Crystal & Space group & Method & Result \\
\hline
BaLaMnNbO6 & #1 & r2SCAN+U & elastic modulus c24 14.7 GPa; elastic modulus c25 6.9 GPa; elastic modulus c26 12.9 GPa; elastic modulus c34 5.9 GPa; elastic modulus c35 7.3 GPa; elastic modulus c36 3.4 GPa \\
Ba2C & #123 & r2SCAN & n(Ba 5p) per atom summed over filled states 6.0; band center ε_5p − E_F of occupied Ba states -14.58 eV; n(C 2p) per atom summed over filled states 3.4; band center ε_2p − E_F of occupied C states -4.26 eV \\